Computed values

Formula & Case & Method & Remark & Result \\
\hline
amorphous indium gallium oxide with an atomic In:Ga ratio of 1:2 & O atom (neighbours Ga at 2.09 Å (which has 5 O), In at 2.15 Å (5 O), In at 2.18 Å (6 O), In at 2.23 Å (6 O); 2.95 Å from the defect) at interstitial H (charge -1; as H on metal; nearest metals In at 1.9 Å, In at 2.0 Å, Ga at 3.2 Å, Ga at 3.2 Å and In at 3.5 Å) & r2SCAN meta-GGA & such values missed their lab check; a learned potential made the glass; usually not the lowest form at this charge; includes a lasting rearrangement of the glass & C_Q(¹⁷O) 2.52 MHz; quadrupole asymmetry parameter η 0.82 \\
C_i near the SiO2/4H-SiC(0001) and (000-1) interfaces (structure model 3) & 0.6 Å into the amorphous SiO2 from interface 2, the C face, (000-1), of 4H-SiC against SiO2, bonded to 1 C + 1 O at charge +2, bonded to 1 C + 1 H + 2 Si at charge -2 & HSE06 hybrid DFT & one site in one model; the defect moves or rebonds away from this site; this method missed its lab check & isotropic C-13 HFC of the atom with the most spin, q = -1 82.3 MHz \\
H loss from Si3H8* to give SiH3SiHSiH3* and H* on the Si-terminated (112) facet of tetragonal-phase WSi2 already carrying 14.5 F adatoms per nm² & 1.24 nm² surface supercell & harmonic transition-state theory on RPBE//rev-vdW-DF2 & the surface itself rearranges; the layer rearranges into a lower form than its reference; the layer has a lower arrangement that the search missed; counts from the reactant's rearranged layer; the top may be too high, as its layer is in a higher form than the reactant's; may include a further rebuilding of the surface; the reactant is unbound in this method, so this means little & log10(kf/s⁻¹) at 200 °C -3.4; log10(kf/s⁻¹) at 300 °C -0.8; log10(kf/s⁻¹) at 400 °C 1.1 \\
tantalum impurity at the Σ5 (310)[001] symmetric tilt boundary in fcc iridium & substitutional at Ir site, 1.07 solute atoms/nm² & r2SCAN meta-GGA & - & shortest Ta-Ir contact 2.65 Å; Ta solute Bader net charge 1.79 e; dilation normal to the GB plane relative to the clean GB 0.01 Å \\